DFT results

Calculations on the (10-10) surface of Na2MgPb (P63/mmc) (ending in half a plane of Mg over Na2Pb) with r2SCAN yield an out-of-plane displacement of outer magnesium atoms (positive away from the slab centre) of -0.31 Å. With r2SCAN, we obtain for PtAlSi (100) (No. 216) (terminated by a half layer of Pt, with AlSi beneath) an out-of-plane displacement of outer platinum atoms (positive away from the slab centre) of -0.39 Å.